Calculated properties

When the reaction O-H* + HfCp2Cl2 → O-Hf(C5H5)2Cl* + HCl (HfCp2Cl2 = dichlorobis(cyclopentadienyl)hafnium) at a full inhibitor layer of bis(dimethylamino)dimethylsilane (bound by SiMe2(NMe2)2 + H* → SiC4H12N* + C2H7N; 2.1 per nm²), less one molecule per cell, on non-crystalline SiO2 with 4.1 surface OH groups per square nanometer (1.45 nm² cell, gas at 10 Pa) is calculated with transition-state theory on optB88-vdW//r2SCAN+rVV10 (remark: not checked against measurements; one patch of a glass that a learned potential made; the reference layer relaxed to a lower form; the slab has a lower form; with estimated vibrations), the log₁₀ of the net reaction rate per surface site (s⁻¹) at 150 °C, side reactions ignored is -3.6, the log₁₀ of the net reaction rate per surface site (s⁻¹) at 250 °C, side reactions ignored is -3.3 and the log₁₀ of the net reaction rate per surface site (s⁻¹) at 350 °C, side reactions ignored is -3.1.
We ran transition-state theory on r2SCAN+rVV10 on the reaction [C2H2N3]* + HfCl4 → Cl* + [C2H2N3]HfCl3 at a full inhibitor layer of 1,2,4-triazole (bound by triazole + NH2* → C2H2N3* + NH3; 3.4 per nm²), less one molecule per cell, on a-Si3N4 with 4.3 NH2/nm² and 4.3 NH/nm² (1.16 nm² cell, gas at 10 Pa) (remark: not checked against measurements; from a constrained structure, not a true saddle; its edge-sharing tetrahedra may be unusually reactive; one patch of a glass that a learned potential made; the slab has a lower form; with estimated vibrations) and found that its log₁₀ of the net reaction rate per surface site (s⁻¹) at 150 °C, side reactions ignored is -14.9, its log₁₀ of the net reaction rate per surface site (s⁻¹) at 250 °C, side reactions ignored is -9.5 and its log₁₀ of the net reaction rate per surface site (s⁻¹) at 350 °C, side reactions ignored is -5.9.